{"formula": "TmYPd", "sg": "Pnma", "case": "(001) surface", "xc": "DFT (r2SCAN)", "γ_surf [J/m^2]": 1.11}
{"formula": "Zn2Si2AsP3", "sg": "C2, No. 5", "xc": "a search for surface states (r2SCAN)", "remark": "may differ on a face or cut of like energy", "theoretical energy depth to which empty surface states extend into the bandgap [eV]": 0.59, "theoretical extent of occupied surface states into the band gap [eV]": 0.00, "theoretical portion of the bandgap spanned by surface states [eV]": 0.59}
{"formula": "galena (lead sulphide)", "case": "O interstitial (O_i)", "xc": "the study of a defect (r2SCAN+rVV10, against HSE06's band edges)", "mid-gap defect formation energy in the most favourable chemical-potential limit [eV]": 1.43, "formation energy of the interstitial with the Fermi level at midgap, referenced to the pure element [eV]": -0.70}
{"formula": "Ni2SiP", "sg": "Pbca, No. 61", "xc": "DFT (r2SCAN)", "shear modulus [GPa]": 77, "modulus of elasticity [GPa]": 201}
{"formula": "In2HgSe3", "sg": "R3m, No. 160", "xc": "r2SCAN+rVV10", "magnetic moment [Bohr magnetons per atom]": 0.00}
{"formula": "Nb2B", "sg": "I4/mcm, No. 140", "xc": "DFT (r2SCAN)", "shear modulus [GPa]": 156, "modulus of elasticity [GPa]": 381}
{"formula": "HgMgSc2", "sg": "Fm-3m, No. 225", "xc": "DFT (r2SCAN)", "shear modulus [GPa]": 37, "modulus of elasticity [GPa]": 93}
{"formula": "ErNa2KI6", "sg": "C2, No. 5", "xc": "hybrid DFT (HSE06)", "remark": "4f levels left out", "theoretical smallest direct band-gap energy Eg,dir [eV]": 4.50}
{"formula": "PbMg7Cd4Zn4S16", "sg": "I-4", "xc": "r2SCANh", "formation enthalpy [eV per atom]": -1.20}
{"formula": "CeGeO4", "sg": "I41/a", "case": "(110) surface", "xc": "DFT (r2SCAN)", "γ_surf [J/m^2]": 1.02}
{"formula": "Mn3Zn2O8", "sg": "P4_332, No. 212", "xc": "r2SCAN+U", "magnetic moment [Bohr magnetons per atom]": 0.69}
{"formula": "FeAs2O6", "sg": "P-31m, No. 162", "xc": "r2SCAN+U", "mass per unit volume [g/cm³]": 5.47, "energy relative to the most stable decomposition products [meV/atom]": -22}
{"formula": "Hf2TiN2", "sg": "R-3m", "xc": "DFT (r2SCAN)", "shear modulus [GPa]": 138, "modulus of elasticity [GPa]": 341}
{"formula": "HgCuAgGeTe4", "sg": "I-4, No. 82", "case": "O interstitial (O_i)", "xc": "the study of a defect (r2SCAN, against HSE06's band edges)", "mid-gap defect formation energy in the most favourable chemical-potential limit [eV]": 1.63, "formation energy of the interstitial with the Fermi level at midgap, referenced to the pure element [eV]": -1.08}
{"formula": "GeAs4Se7", "sg": "P-3m1, No. 164", "xc": "r2SCAN+rVV10", "mass per unit volume [g/cm³]": 5.60, "energy relative to the most stable decomposition products [meV/atom]": 59, "crystal binding energy relative to isolated atoms [eV per atom]": 3.05}
{"formula": "NiZr5Ge3(0001) surface", "sg": "P6_3/mcm, No. 193", "case": "spin polarisation off", "xc": "DFT (r2SCAN)", "γ_surf [J/m^2]": 1.72}
{"formula": "Pd5Tb2Li", "sg": "I4/mmm, No. 139", "xc": "DFT (r2SCAN)", "mass per unit volume [g/cm³]": 10.38, "energy relative to the most stable decomposition products [meV/atom]": -21, "total DOS at the Fermi energy [per eV per atom]": 0.17}
{"formula": "La4SrON4", "sg": "I4/mmm, No. 139", "xc": "DFT (r2SCAN)", "formation enthalpy [eV per atom]": -1.81}
{"formula": "Sn2PdLa(001) surface", "sg": "Cmcm, No. 63", "xc": "DFT (r2SCAN)", "γ_surf [J/m^2]": 0.83}
{"formula": "Li12Fe3SnH4P8O32", "sg": "P-1, No. 2", "xc": "r2SCAN+U", "shear modulus [GPa]": 37, "modulus of elasticity [GPa]": 95}
{"formula": "alpha-BaZn2As2", "sg": "Pnma", "xc": "a search for surface states (r2SCAN+rVV10)", "remark": "may differ on a face or cut of like energy", "theoretical energy depth to which empty surface states extend into the bandgap [eV]": 0.04, "theoretical extent of occupied surface states into the band gap [eV]": 0.00, "theoretical portion of the bandgap spanned by surface states [eV]": 0.04}
{"formula": "Dy2SeS", "sg": "R3m", "xc": "DFT (r2SCAN)", "remark": "4f levels left out", "theoretical band gap [eV]": 0.00}
{"formula": "aluminium antimonide (AlSb)", "case": "(211) surface plane", "xc": "r2SCAN+rVV10", "remark": "may be polar", "γ_surf [J/m^2]": 1.02}
{"formula": "Cu5Mg(110) surface", "sg": "F-43m, No. 216", "xc": "DFT (r2SCAN)", "γ_surf [J/m^2]": 1.43}